formula	case	method	remark	result
α-cristobalite SiO2(101) surface with 4.9 single silanol groups per nm²	surface O atom (bonded to Si, and to Hf of the adsorbate; 0.4 Å below the adsorbate-free surface's top heavy atom) beside the adsorbed product of the step Hf-O-H* + InMe3 → Hf-O-InMe2* + CH4 (earlier: HfCl4 binds at O-H and loses Cl as HCl, then H2O replaces the grafted group's Cl with OH, releasing HCl (three times)), adsorbed at a surface density of 0.61 × 10¹⁴ per cm²	r2SCAN ΔSCF on r2SCAN+rVV10 geometries	its lab check passed, but had no case like this; the product may have lower forms	core-level O 1s binding energy (from the vacuum level of the adsorbate-free surface, calibrated to one measured line) 537.12 eV; core-level O 1s binding-energy shift (relative to the substrate's own line) -0.85 eV; initial-state part of the O 1s shift (relative to the substrate's own line) -0.30 eV; final-state (screening) part of the O 1s shift (relative to the substrate's own line) -0.55 eV
Ir(111)-(2×2) with 0.25 ML of O in fcc sites	surface O atom (bonded to Ir, and to Mo of the adsorbate; 0.8 Å above the adsorbate-free surface's top heavy atom) beside intact adsorbed MoF6, adsorbed at a surface density of 0.98 × 10¹⁴ per cm²	RPBE ΔSCF on r2SCAN+rVV10 geometries	its lab check passed, but had no case like this; partly dissociated, with a bond stretched by over 18%; a bond of the surface opens	core-level O 1s binding energy (from the Fermi level, calibrated to one measured line) 530.30 eV